Calculated properties

Formula, Symmetry, Theory, Remark, ΔEf [eV atom⁻¹], measured
tetragonal Al2MnCr3, "P4mm, No. 99", PBEsol, -, -0.17, -
tetragonal AgScMg4, "P4/mmm, No. 123", SCAN, -, -0.13, -
orthorhombic Ga2Al2N2AsSb, "Pmm2, No. 25", WC, doubtful: it includes the strain energy of another functional's geometry, -0.28, -
orthorhombic Pb3SrSe4, "Cmmm, No. 65", LDA, -, -0.92, -
trigonal Ni4PdCo, "P3m1, No. 156", SCAN+rVV10, doubtful: it includes the strain energy of another functional's geometry, 0.06, -
tetragonal LiPd2Pt, "P4/mmm, No. 123", PBEsol, -, -0.29, -
trigonal ZrBaAs2O8, "P-3m1, No. 164", PBEsol, -, -2.22, -
tetragonal Al4Ga2NiY, "P4/mmm, No. 123", PBEsol, -, -0.51, -
tetragonal Zr2N2O, "I4/mmm, No. 139", LAK, -, -2.41, -
ScAsO4, Pbcn, SevenNet-0 (machine-learned potential), -, -2.19, -
Ni2Cu3, C2/m, r²SCAN, -, 0.05, -
tetragonal ZnAu2GeSe4, "I-42m, No. 121", r²SCAN, -, -0.22, -
orthorhombic GaCuCaSr, "Amm2, No. 38", rMS-RPBEl, doubtful: it includes the strain energy of another functional's geometry, -0.20, -
Lu5InWO12, P1, r²SCAN, -, -3.32, -
orthorhombic InFe2B2, "Cmmm, No. 65", MACE-MPA-0 (machine-learned potential), not the ground state, -0.14, -
monoclinic HfSnK2Se4, "P2/m, No. 10", PBEsol, -, -1.11, -
tetragonal ZnCs2F5, "P4/mmm, No. 123", r2SCAN+SOC, -, -2.52, -
monoclinic ZnCu2SiS2Te2, "C2, No. 5", PET-MAD-S 1.6 (machine-learned potential), -, -0.44, -
orthorhombic Na2Fr2TeSe, "Imma, No. 74", PBEsol, -, -1.01, -
monoclinic Sn3Cd2O8, "C2/m, No. 12", LDA, -, -1.82, -
monoclinic GaLaOSeS, "P21/m, No. 11", LDA, doubtful: it includes the strain energy of another functional's geometry, -1.98, -
triclinic CsB3S5, "P1, No. 1", r2SCAN+SOC, -, -0.78, -
tetragonal SnHgAg2Se4, "I-42m, No. 121", BEEF-vdW, -, -0.21, -
Sc2HgIn, Fm-3m, BEEF-vdW, -, -0.32, -
rhombohedral Cd3Mg2S2Se3, "R3m, No. 160", PET-OMAD-S (machine-learned potential), -, -0.87, -
triclinic GaAlIn2Se4, "P1, No. 1", WC, doubtful: it includes the strain energy of another functional's geometry, -0.54, -
trigonal Al2Cd2Se5, "P-3m1, No. 164", rVV10, -, -0.66, -
rhombohedral CuSr2Ge, "R3m, No. 160", SevenNet-0 (machine-learned potential), -, -0.43, -
CaTiSiO5, C2/c, MACE-MPA-0 (machine-learned potential), -, -3.21, CaTiSiO5 (sphene): formation enthalpy = -2603.3 kJ/mol (298 K)
TlSnBr3, R3c, PBEsol, -, -0.90, -
rhombohedral BiCuSe2, "R3m, No. 160", r²SCAN, -, -0.23, "BiCuSe2 (phase not stated): formation enthalpy = -105.9 kJ/mol (298 K, EMF)"
trigonal copper gallium diselenide, "P3m1, No. 156", MS-PBEl, -, -0.34, CuGaSe2 (I-42d): formation enthalpy = -316.6 kJ/mol